crystal  case  method  remark  result
detachment of CH3C(O)CHC(CH2)O from the Ir adatom of Ir(CH3C(O)CHC(CH2)O)* on Ir(100), with CH3C(O)CHC(CH2)O remaining on the surface  -  harmonic transition-state theory on RPBE//rev-vdW-DF2  the barrier may be too low, as DFT didn't follow the whole path  log₁₀ of the forward rate constant kf (s⁻¹) at 200 °C 5.0; log₁₀ of the forward rate constant kf (s⁻¹) at 300 °C 6.3; log₁₀ of the forward rate constant kf (s⁻¹) at 400 °C 7.3; log10 kb (s⁻¹ per site, unit coverages) at 300 °C 9.4
reaction RhCp(CO)2* → RhCp(CO)* + CO* on Rh(211) precovered with 1.7 (Cp) per nm²  1.78 nm² surface supercell  harmonic transition-state theory on optB88-vdW//rev-vdW-DF2  the same calculation in rev-vdW-DF2 missed its lab check on clean surfaces' barriers; the layer rearranges into a higher form than its reference, and a lower one may exist; an adsorbate's ring lies on the surface, and has nearly left its metal; the search may have missed a lower arrangement of the layer; may be too fast, as any rise to the separated fragments isn't counted  log₁₀ of the forward rate constant kf (s⁻¹) at 200 °C 11.0; log₁₀ of the forward rate constant kf (s⁻¹) at 300 °C 11.4; log₁₀ of the forward rate constant kf (s⁻¹) at 400 °C 11.6
dissociation of adsorbed CH3CH(CH3)OH into adsorbed CH3CH(CH2)OH and H on I-precovered Mo(110) (5.3 I atoms per nm²)  1.12 nm² surface supercell  harmonic transition-state theory on RPBE//rev-vdW-DF2  the barrier may be too high, as the path starts above the reactants' lowest state; may be too fast, as any rise to the separated fragments isn't counted; the reactant is unbound in this method, so this means little  log₁₀ of the forward rate constant kf (s⁻¹) at 200 °C -2.2; log₁₀ of the forward rate constant kf (s⁻¹) at 300 °C 0.3; log₁₀ of the forward rate constant kf (s⁻¹) at 400 °C 2.0
surface reaction HCl(a) → Cl(a) + H(a) over Si-terminated NbSi2(10-12) precovered by Cl at 5.2 per nm²  1.53 nm² surface supercell  harmonic transition-state theory on r²SCAN+rVV10//rev-vdW-DF2  the same calculation in rev-vdW-DF2 missed its lab check on clean surfaces' barriers  log₁₀ of the forward rate constant kf (s⁻¹) at 200 °C 10.1; log₁₀ of the forward rate constant kf (s⁻¹) at 300 °C 10.4; log₁₀ of the forward rate constant kf (s⁻¹) at 400 °C 10.7; log10 kb (s⁻¹ per site, unit coverages) at 300 °C 1.5